Computed values

compound & symmetry & theory & hole mobility perpendicular to the c axis in a tetragonal, trigonal or hexagonal crystal [cm2/V·s] & percentage of hole resistivity due to acoustic phonon scattering (rounded to the nearest 5%) [%] \\
\hline
PbAu₂Cl₈ (lead gold chloride) & No. 97 & PBEsol, with HSE06's band energies & 2 & 0.0 \\